Simulation summary

Na4MnPu3Se8 [R-3m]
functional: r2SCAN+rVV10
total magnetic moment per atom: 1.19 μ_B/atom